Simulation summary

r2SCAN+rVV10 gives Ag1 Al1 Sc1 Zn1 (space group #216) (+3% (001) biaxial strain, out-of-plane dimension fixed) an average Fermi velocity of 8.191 10⁵ m/s.
LDA predicts that ZrS (space group P4/nmm) (remark: doubtful) has an average Fermi velocity of 5.221 10⁵ m/s.
optB86b-vdW gives Ca1 Ga1 Si1 Y1 (space group #38) (remark: doubtful) an average Fermi velocity of 2.778 10⁵ m/s.
HSE06 predicts that Mg1 Sn1 (space group #221) (fixed InSn cell) (remark: doubtful) has an average Fermi velocity of 14.17 10⁵ m/s.
HSE06 predicts that ordered Hf0.5Zr0.5Mo (space group #225) (fixed HfTaMo2 cell) has an average Fermi velocity of 5.402 10⁵ m/s.
TPSS predicts that SrYAg2 (space group P4/mmm) (on the lattice of SrCaAg2) has an average Fermi velocity of 4.182 10⁵ m/s.
PBEsol gives hcp Rh (space group #194) (12 GPa) (remark: doubtful) an average Fermi velocity of 4.120 10⁵ m/s.
PBEsol predicts that AuPd2In (space group I4/mmm) (remark: doubtful) has an average Fermi velocity of 9.770 10⁵ m/s.
r2SCAN predicts that Ag1 Ga1 Mg2 (space group #160) has an average Fermi velocity of 8.919 10⁵ m/s.
PBEsol predicts that Ag3 Cu1 (space group #221) (remark: doubtful) has an average Fermi velocity of 9.781 10⁵ m/s.
WC predicts that L12 Pt3Ag (space group Pm-3m) (+0.8% biaxial strain in the (001) plane) has an average Fermi velocity of 4.177 10⁵ m/s.
r2SCAN gives L12 NiAu3 (remark: doubtful) an average Fermi velocity of 4.420 10⁵ m/s.
HSE06 gives Cu1 Rh3 (space group #123) (remark: doubtful) an average Fermi velocity of 5.991 10⁵ m/s.
AM05 predicts that AgSn (space group P4/nmm) (remark: doubtful) has an average Fermi velocity of 9.678 10⁵ m/s.
LDA predicts that Cu3Pt (space group Pm-3m) (remark: doubtful) has an average Fermi velocity of 5.334 10⁵ m/s.
LDA predicts that C2 Rh1 Y1 (space group #38) (remark: doubtful) has an average Fermi velocity of 3.562 10⁵ m/s.
r2SCAN+rVV10 gives Ge2 Ir1 (space group #225) (remark: doubtful) an average Fermi velocity of 7.504 10⁵ m/s.
rSCAN gives α-Ta2C (space group P-3m1) (+2.4% shear strain between [11-20] and [1-100]) (remark: doubtful) an average Fermi velocity of 4.456 10⁵ m/s.
WC predicts that Ga1 Mo1 Ni2 (space group #123) (remark: doubtful) has an average Fermi velocity of 3.392 10⁵ m/s.
HSE06 gives Ni1 Pt1 Y2 (space group #123) (remark: doubtful) an average Fermi velocity of 7.395 10⁵ m/s.
PBEsol predicts that Ga2 Zn1 (space group #12) (remark: doubtful) has an average Fermi velocity of 13.31 10⁵ m/s.
LDA gives InAlSb2 (space group P4/mmm) (remark: doubtful) an average Fermi velocity of 9.133 10⁵ m/s.
r2SCAN-L predicts that Hf2TiRh (space group P4/mmm) (on the lattice of Hf2ZrRh) (remark: doubtful) has an average Fermi velocity of 2.446 10⁵ m/s.
HSE12s predicts that La2 Pd1 Ru1 (space group #123) (remark: doubtful) has an average Fermi velocity of 4.876 10⁵ m/s.